First-principles data

CdZnTe2 (I-42d) (carriers: holes) was studied in PBEsol, with HSE06's band energies, where its hole mobility μh along the most favorable axis, calculated with full matrix elements equals 130 cm² V⁻¹ s⁻¹, its in-plane hole mobility (ab plane of a tetragonal, trigonal or hexagonal crystal) equals 130 cm² V⁻¹ s⁻¹, its c-axis hole mobility (tetragonal, trigonal or hexagonal crystal) equals 130 cm² V⁻¹ s⁻¹, its p-type weighted mobility μp(md*/m0)^(3/2) equals 64 cm² V⁻¹ s⁻¹, its τm (holes) equals 38 fs and its absolute value of the Seebeck coefficient S at p = 10¹⁸ cm⁻³ (p-type, same model) equals 430 μV/K.